Simulation summary

Task: estimate the r2SCAN result for ZnAgSr₂ (P2₁/m).
Answer: elastic constant (C44) 13.1 GPa, elastic constant (C55) 10.7 GPa, elastic constant (C66) 15.3 GPa, elastic constant (C15) 3.9 GPa, elastic constant (C25) 1.0 GPa and elastic constant (C35) -3.0 GPa